crystal	symmetry	case	method	remark	result
Pb4Sn3S6Se	Cm	Au substituting for Pb (site 1 of 4), 1 in 12	r²SCAN	doubtful: the cells may differ in a second way, such as a distortion that only some of them made, so their differences needn't come from the stated change	doped-site bond distance d_avg, averaged over the 6 nearest neighbours 2.907 Å
Cd3Se2Te	Imm2	(010) surface, 13.2 Å film	r²SCAN+SOC	-	electron affinity 4.23 eV
Mg3AgZn8	P3m1	-	r²SCAN	-	a 5.087 Å; unit-cell parameter c 8.407 Å
Ag2In5Sn	Cm	-	optPBE-vdW	-	DOS within ~0.2 eV of EF 0.393 states/eV per atom
Ti3Mo2Pt	Cmmm	(010) surface, 19.9 Å film	HSE	-	computed band gap Eg 0.00 eV
Mn2InTaO6	R3	N substituting for O (site 1 of 2), 1 in 24	HSE	doubtful: it includes the strain energy of another functional's geometry	energy of substitution 3.92 eV
LiCaN	P42/mmc	neutral vacancy on the nitrogen sublattice (V_N), 24-atom cell, μi = μi(pure element)	r²SCAN	-	formation energy 3.38 eV
Au4Ag2Li2Cd	C2/m	-	DFT-LDA	doubtful: it includes the strain energy of another functional's geometry	ΔH_mix relative to Au4Ag2Li3 (C2/m) and Au4Ag2Cd3 (C2/m) -10.22 meV atom⁻¹
Cs3Au2I	P4/mmm	-	r²SCAN	-	computed widest band gap in the vicinity of the Fermi level 2.013 eV; computed electronic gap between occupied and empty levels 2.013 eV
Fe3CoPd4Mn4Ni4	P2/m	-	PET-OMat-S (machine-learned potential)	-	mean atomic volume 12.8 Å^3/atom
Sr3Pd4Sb4	Immm	-	r²SCAN	-	a 4.586 Å; cell length b 4.641 Å; unit-cell parameter c 26.41 Å
In7NP6	Imm2	neutral P vacancy (site 2 of 3), 28-atom cell, from the pure elements	GGA-PBEsol	-	formation energy 2.12 eV
Hf2Ta3V2C7	R3m	-	r²SCAN	-	formation enthalpy -0.79 eV/atom
(100)-oriented Ga6PAs5 surface	C2	6.0 Å thin film	HSE12	doubtful: it includes the strain energy of another functional's geometry	γ_surf 0.75 J/m²
Cs2MoOBr5	I4mm	(100) surface, 3.7 Å film	HISS	-	computed band gap Eg 3.49 eV
(10-10)-oriented NbCrSi surface	P-62m	17.1 Å thin film	GGA-PBEsol	-	DOS within ~0.2 eV of EF 0.617 states/eV per atom; electron spin polarization in an energy window around EF -1.53 %; max. atomic spin moment ms 1.700 μB